[PET-OMat-S (machine-learned potential)] Pt16Au2Ag9 [Imm2, no. 44], close pair: interaction energy of the pair (negative for attraction) = -0.061 eV
[r²SCAN] Ga2Al5GeSb8 [C2, no. 5], middle pair: interaction energy of the pair (negative for attraction) = -0.007 eV
[vdW-DF2] Ta9Re2Si16 [P1, no. 1], close pair (remark: doubtful: it includes the strain energy of another functional's geometry): interaction energy of the pair (negative for attraction) = -1.229 eV
[r²SCAN] WTiMo2Se7S [P1, no. 1], far pair (remark: doubtful: it includes the strain energy of another functional's geometry): interaction energy of the pair (negative for attraction) = 0.111 eV
[LDA] Ti17Sn [P6/mmm], close pair (remark: doubtful: it includes the strain energy of another functional's geometry): interaction energy of the pair (negative for attraction) = 0.641 eV
[HISS] Hf7NbRh2Zn2 [P4mm, no. 99], middle pair (remark: doubtful: it includes the strain energy of another functional's geometry): interaction energy of the pair (negative for attraction) = 0.049 eV
[r2SCAN0] Mg2Zn5CdSe8 [I-4m2, no. 119], far pair (remark: doubtful: it includes the strain energy of another functional's geometry): interaction energy of the pair (negative for attraction) = -0.031 eV
[rigid-ion Morse (force field)] BaSr5TiO8 [P4/mmm, no. 123], middle pair: interaction energy of the pair (negative for attraction) = 0.069 eV
[SevenNet-0 (machine-learned potential)] Zn8CdSe9 [Cm], close pair: interaction energy of the pair (negative for attraction) = 0.044 eV
[PBEsol+D3(BJ)] Li3Tl12S2F13 [P1, no. 1], far pair (remark: doubtful: it includes the strain energy of another functional's geometry): interaction energy of the pair (negative for attraction) = -2.151 eV
[MACE-MPA-0 (machine-learned potential)] Pd7AuIn4 [Cm, no. 8], far pair: interaction energy of the pair (negative for attraction) = 0.130 eV
[r2SCAN+SOC] Nb2PtRh5 [Fmm2], close pair: interaction energy of the pair (negative for attraction) = 0.106 eV
[LDA] Ga7HgP4As4 [P1, no. 1], middle pair (remark: doubtful: it includes the strain energy of another functional's geometry): interaction energy of the pair (negative for attraction) = 0.034 eV
[PET-OMAD-S (machine-learned potential)] Ti15Te10Br2 [Cm, no. 8], close pair: interaction energy of the pair (negative for attraction) = -0.016 eV
[PBE0] Ba3Mn3Zn3Se8S [P1], middle pair (remark: not the ground state; doubtful: it includes the strain energy of another functional's geometry): interaction energy of the pair (negative for attraction) = -0.006 eV
[PBEsol] Sr4Mg2In6Al7Cd [C2, no. 5], close pair (remark: doubtful): interaction energy of the pair (negative for attraction) = 0.063 eV
[WC] Cs2Fe2TeI7 [P1, no. 1], middle pair (remark: not the ground state; doubtful: it includes the strain energy of another functional's geometry): interaction energy of the pair (negative for attraction) = -0.655 eV
[HSE06] FeCo11Ni3Cu3 [P3], far pair (remark: doubtful: it includes the strain energy of another functional's geometry): interaction energy of the pair (negative for attraction) = -0.024 eV
[BEEF-vdW] Nb12Al13Co [P1, no. 1], middle pair (remark: doubtful: it includes the strain energy of another functional's geometry): interaction energy of the pair (negative for attraction) = 0.250 eV
[HSE06] Mg10Zn2Sc [P1, no. 1], close pair (remark: doubtful: it includes the strain energy of another functional's geometry): interaction energy of the pair (negative for attraction) = 0.123 eV
[HSE06] K4Y2Sb2Se7I [P1, no. 1], middle pair (remark: doubtful: it includes the strain energy of another functional's geometry): interaction energy of the pair (negative for attraction) = -0.674 eV
[HSEsol] Mg5CrSi6O18 [Imm2], close pair (remark: doubtful: it includes the strain energy of another functional's geometry): interaction energy of the pair (negative for attraction) = 0.022 eV
[rVV10] Hg2Sb12Se7Te14 [R3, no. 146], far pair (remark: doubtful): interaction energy of the pair (negative for attraction) = -0.008 eV
[PET-OMAD-S (machine-learned potential)] Mg5PbNb2Ir8 [P4/mmm, no. 123], far pair: interaction energy of the pair (negative for attraction) = 0.261 eV
[HSE06] Ca3Ti5SbO12 [Cm, no. 8], middle pair (remark: doubtful: it includes the strain energy of another functional's geometry): interaction energy of the pair (negative for attraction) = 0.390 eV
[MS-B86bl] Sr4Ta2PN5 [P1, no. 1], close pair (remark: doubtful: it includes the strain energy of another functional's geometry): interaction energy of the pair (negative for attraction) = -0.572 eV
[SevenNet-0 (machine-learned potential)] Re3Cl8F [P1, no. 1], close pair (remark: doubtful: it includes the strain energy of another functional's geometry): interaction energy of the pair (negative for attraction) = -0.505 eV
[r2SCAN+D3(BJ)-ATM] Sr6Y3CdAg5 [Pmc21, no. 26], middle pair (remark: doubtful: it includes the strain energy of another functional's geometry): interaction energy of the pair (negative for attraction) = -0.044 eV
[HSE06] Cu4Hg2Sn2Te7I [P1, no. 1], middle pair (remark: doubtful: it includes the strain energy of another functional's geometry): interaction energy of the pair (negative for attraction) = -0.323 eV
[r²SCAN] Ga5SiP2As3Sb [P1, no. 1], close pair: interaction energy of the pair (negative for attraction) = -0.092 eV
[r2SCAN+D3(BJ)] NbGa5Se9 [P1, no. 1], middle pair (remark: doubtful: it includes the strain energy of another functional's geometry): interaction energy of the pair (negative for attraction) = -0.018 eV
[TM] La3Y6In9Bi2Te16 [P1, no. 1], far pair (remark: doubtful: it includes the strain energy of another functional's geometry): interaction energy of the pair (negative for attraction) = 0.149 eV